Computed values

r²SCAN predicts that Ti2CuSn in Cmmm, no. 65 (remark: the magnetic order is undecided) has a net magnetization of 0.00 μB/atom.